Simulation summary

Compound & Space group & System & Method & Remark & Result \\
\hline
TiO2 & P42/mnm & rutile-type structure, in tension along [001], other stresses relaxed & r2SCAN & past the first instability in r2SCAN & transverse strain perpendicular to the loading direction and to [100] at 15% tensile strain -4.6 %; transverse strain perpendicular to the loading direction and to [100] at 17.5% tensile strain -5.1 %; transverse strain perpendicular to the loading direction and to [100] at 20% tensile strain -5.6 %; transverse strain perpendicular to the loading direction and to [100] at 22.5% tensile strain -6.1 %; transverse strain perpendicular to the loading direction and to [100] at 25% tensile strain -6.5 %; transverse strain perpendicular to the loading direction and to [100] at 27.5% tensile strain -6.9 % \\
Al$_2$Cu & I4/mcm, #140 & C16-type, [100] tensile loading, transverse and shear stresses relaxed & r2SCAN & - & transverse strain perpendicular to the loading direction and to [010] at 9.4% tensile strain -0.7 %; transverse strain perpendicular to the loading direction and to [010] at 10% tensile strain -0.8 %; transverse strain perpendicular to the loading direction and to [010] at 11.2% tensile strain -0.8 %; transverse strain perpendicular to the loading direction and to [010] at 11.9% tensile strain -0.7 %; transverse strain perpendicular to the loading direction and to [010] at 12.5% tensile strain -0.3 % \\
BeO & P6$_3$mc, #186 & B4 structure, tensile axis ∥ [10-10], uniaxial stress state & r2SCAN & - & lateral strain in the [-12-10] direction at 13.2% elongation -1.6 %; lateral strain in the [-12-10] direction at 14.1% elongation -1.6 %; lateral strain in the [-12-10] direction at 14.6% elongation -1.6 %; lateral strain in the [-12-10] direction at 14.8% elongation -1.6 %; lateral strain in the [-12-10] direction at 15% elongation -1.6 % \\
MoSi2 & P6222 & C40 structure, in tension along [10-10], other stresses relaxed & r2SCAN & treated as a metal, though r2SCAN gives it a small gap & transverse strain perpendicular to the loading direction and to [-12-10] at 1% tensile strain -0.3 %; transverse strain perpendicular to the loading direction and to [-12-10] at 2.5% tensile strain -0.6 %; transverse strain perpendicular to the loading direction and to [-12-10] at 5% tensile strain -1.2 %; transverse strain perpendicular to the loading direction and to [-12-10] at 7.5% tensile strain -1.8 %; transverse strain perpendicular to the loading direction and to [-12-10] at 10% tensile strain -2.4 %; transverse strain perpendicular to the loading direction and to [-12-10] at 12.5% tensile strain -2.9 % \\
WSe$_2$ & P6$_3$/mmc, #194 & polytype 2H, tensile axis [10-10], other σ$_{ij}$ = 0 & r2SCAN+rVV10 & - & lateral strain in the [-12-10] direction at 30% elongation -4.6 %; lateral strain in the [-12-10] direction at 32.5% elongation -4.8 % \\
Mo & Im-3m, #229 & periodically ordered alloy containing 1 Ge_Mo per 16 Mo lattice sites, charge-neutral Mo$_{15}$Ge cell with Pm-3m symmetry, uniaxial tensile loading along [100], all other stress components relaxed to zero & r2SCAN & - & lateral strain in the [010] direction at 1% elongation -0.3 %; lateral strain in the [010] direction at 2.5% elongation -0.7 %; lateral strain in the [010] direction at 5% elongation -1.4 %; lateral strain in the [010] direction at 7.5% elongation -2.1 %; lateral strain in the [010] direction at 10% elongation -2.8 %; lateral strain in the [010] direction at 12.5% elongation -3.6 % \\
Ru & P6$_3$/mmc, #194 & periodically ordered alloy containing 1 W_Ru per 16 Ru lattice sites, cell formula Ru$_{15}$W, SG P-6m2, charge 0, tensile axis [0001], other σ$_{ij}$ = 0 & r2SCAN & - & lateral strain in the [2-1-10] direction at 14.1% elongation -2.6 %; lateral strain in the [2-1-10] direction at 14.4% elongation -2.6 %; lateral strain in the [2-1-10] direction at 15% elongation -2.8 % \\
AlAs & F-43m, #216 & [111] tensile test at a constant confining pressure of 8 GPa, other stresses relaxed, stress and strain measured from the hydrostatically compressed state & r2SCAN & - & transverse strain perpendicular to the loading direction and to [1-10] at 15% tensile strain -2.9 %; transverse strain perpendicular to the loading direction and to [1-10] at 17.5% tensile strain -3.1 %; transverse strain perpendicular to the loading direction and to [1-10] at 20% tensile strain -3.3 %; transverse strain perpendicular to the loading direction and to [1-10] at 22.5% tensile strain -3.3 %; transverse strain perpendicular to the loading direction and to [1-10] at 25% tensile strain -3.3 % \\
GaAs & F-43m, #216 & periodically ordered alloy containing 1 Se_As per 8 As lattice sites, cell formula Ga$_8$As$_7$Se, SG F-43m, charge 0, tensile axis [111], other σ$_{ij}$ = 0 & r2SCAN & - & transverse strain perpendicular to the loading direction and to [1-10] at 13.2% tensile strain -2.1 %; transverse strain perpendicular to the loading direction and to [1-10] at 13.8% tensile strain -2.1 %; transverse strain perpendicular to the loading direction and to [1-10] at 14.4% tensile strain -2.1 %; transverse strain perpendicular to the loading direction and to [1-10] at 15% tensile strain -2.1 % \\
Al$_2$Pt & Fm-3m, #225 & fluorite lattice, [100] tensile loading under constant 4 GPa hydrostatic confinement, all other strains free to relax, stress and strain as increments from the hydrostatic preload & r2SCAN & - & lateral strain in the [010] direction at 1% elongation -0.4 %; lateral strain in the [010] direction at 2.5% elongation -1.0 %; lateral strain in the [010] direction at 5% elongation -1.9 %; lateral strain in the [010] direction at 7.5% elongation -2.9 % \\
CdSe & P6$_3$mc, #186 & B4 structure, tensile axis ∥ [10-10], uniaxial stress state & r2SCAN & - & lateral strain in the [-12-10] direction at 15% elongation -5.0 %; lateral strain in the [-12-10] direction at 17.5% elongation -5.4 %; lateral strain in the [-12-10] direction at 19.3% elongation -5.4 %; lateral strain in the [-12-10] direction at 20% elongation -5.4 %; lateral strain in the [-12-10] direction at 20.6% elongation -5.4 %; lateral strain in the [-12-10] direction at 21.2% elongation -5.2 % \\
ZrN & Fm-3m, #225 & [111] tensile test under a steady hydrostatic tensile preload of 2 GPa, otherwise free to deform, stress and strain zeroed after preloading & r2SCAN & past the first instability in r2SCAN & lateral strain in the [1-10] direction at 35% elongation -3.9 %; lateral strain in the [1-10] direction at 37.5% elongation -3.8 %; lateral strain in the [1-10] direction at 40% elongation -3.7 %; lateral strain in the [1-10] direction at 42.5% elongation -3.8 %; lateral strain in the [1-10] direction at 45% elongation -3.8 %; lateral strain in the [1-10] direction at 47.5% elongation -4.0 % \\
SiO$_2$ & P4$_1$2$_1$2, #92 & low-cristobalite structure, pulled along [100], all other stress components zero & r2SCAN & - & transverse strain perpendicular to the loading direction and to [010] at 1% tensile strain 0.2 %; transverse strain perpendicular to the loading direction and to [010] at 2.5% tensile strain 0.5 %; transverse strain perpendicular to the loading direction and to [010] at 5% tensile strain 1.0 %; transverse strain perpendicular to the loading direction and to [010] at 6.2% tensile strain 1.2 %; transverse strain perpendicular to the loading direction and to [010] at 6.9% tensile strain 1.4 %; transverse strain perpendicular to the loading direction and to [010] at 7.5% tensile strain 1.5 % \\
ZnTe & F-43m, #216 & under uniaxial tension along [110], all other stress components relaxed & r2SCAN & - & lateral strain in the [001] direction at 1% elongation -0.5 %; lateral strain in the [001] direction at 2.5% elongation -1.4 %; lateral strain in the [001] direction at 5% elongation -2.8 %; lateral strain in the [001] direction at 7.5% elongation -4.3 %; lateral strain in the [001] direction at 10% elongation -5.7 %; lateral strain in the [001] direction at 12.5% elongation -7.5 % \\
W & Im-3m, #229 & periodically ordered alloy containing 1 Cu_W per 16 W lattice sites, charge-neutral W$_{15}$Cu cell with Pm-3m symmetry, uniaxial tensile loading along [100], all other stress components relaxed to zero & r2SCAN & - & lateral strain in the [010] direction at 1% elongation -0.3 %; lateral strain in the [010] direction at 2.5% elongation -0.7 %; lateral strain in the [010] direction at 5% elongation -1.4 %; lateral strain in the [010] direction at 7.5% elongation -2.2 %; lateral strain in the [010] direction at 10% elongation -3.0 %; lateral strain in the [010] direction at 12.5% elongation -3.9 % \\
Cu & Fm-3m & ordered alloy with Li on 1 of 16 Cu sites, neutral Cu15Li cell of symmetry Im-3m, in tension along [110], other stresses relaxed & r2SCAN & - & transverse strain perpendicular to the loading direction and to [001] at 1% tensile strain 0.2 %; transverse strain perpendicular to the loading direction and to [001] at 2.5% tensile strain 0.4 %; transverse strain perpendicular to the loading direction and to [001] at 5% tensile strain 1.0 %; transverse strain perpendicular to the loading direction and to [001] at 6.2% tensile strain 1.3 %; transverse strain perpendicular to the loading direction and to [001] at 7.5% tensile strain 1.7 %; transverse strain perpendicular to the loading direction and to [001] at 8.1% tensile strain 2.0 % \\